First-principles data

crystal & case & theory & remark & shortest boron-boron bond from adsorbate to surface [Å] & smallest bond length between B of the adsorbate and Mo of the surface [Å] & B–F bond distance in the adsorbate [Å] \\
\hline
BF adsorbed on Mo(321) precovered with 23.4 B per nm² & 1.11 nm² cell & rev-vdW-DF2 & the layer has a lower arrangement that the search missed & 1.74 & 2.69 & 1.35 \\